{"compound": "Au2PdSn", "space_group": "I-4m2", "method": "r²SCAN", "formation energy [eV/atom]": -0.2}
{"compound": "Y2Co3Rh", "space_group": "R-3m", "method": "SOGGA11", "remark": "not the ground state; doubtful", "formation energy [eV/atom]": -0.4}
{"compound": "Rb3Na2AuSb2", "space_group": "R-3m", "method": "HSE", "remark": "doubtful: it includes the strain energy of another functional's geometry", "formation energy [eV/atom]": -0.5}
{"compound": "Li2PtF6", "space_group": "P42/mnm", "method": "PET-MAD-S 1.6 (machine-learned potential)", "formation energy [eV/atom]": -2.4}
{"compound": "SrOsO3", "space_group": "C2/m", "method": "MACE-MPA-0 (machine-learned potential)", "formation energy [eV/atom]": -2.0}
{"compound": "Cs2TaBr6", "space_group": "P-3m1", "method": "MS0", "formation energy [eV/atom]": -1.4}
{"compound": "ScPdAg", "space_group": "I4mm", "method": "HSE", "remark": "doubtful: it includes the strain energy of another functional's geometry", "formation energy [eV/atom]": -0.7}
{"compound": "InScAl2O6", "space_group": "Cm", "method": "MACE-MPA-0 (machine-learned potential)", "formation energy [eV/atom]": -2.8}
{"compound": "Ga2AlNAs2", "space_group": "Cm", "method": "GGA-PBEsol", "formation energy [eV/atom]": -0.3}
{"compound": "Ti5CuNi2", "space_group": "I4/mmm", "method": "MACE-MPA-0 (machine-learned potential)", "formation energy [eV/atom]": -0.2}
{"compound": "AgIn4", "space_group": "I4/mmm", "method": "WC", "formation energy [eV/atom]": 0.0}
{"compound": "CaRh2Ge2", "space_group": "P4/nmm", "method": "DFT-LDA", "remark": "doubtful: it includes the strain energy of another functional's geometry", "formation energy [eV/atom]": -0.8}
{"compound": "YbPdZn", "space_group": "Pnma", "method": "HSE", "remark": "doubtful: it includes the strain energy of another functional's geometry", "formation energy [eV/atom]": -0.7}
{"compound": "La3Pt3P2", "space_group": "Cmcm", "method": "r²SCAN", "formation energy [eV/atom]": -1.4}
{"compound": "Sr2Ni2SnGe3", "space_group": "Cm", "method": "r²SCAN", "formation energy [eV/atom]": -0.5}
{"compound": "In2Ga2Se3Te", "space_group": "Pm", "method": "r2SCAN+D3(BJ)", "formation energy [eV/atom]": -0.6}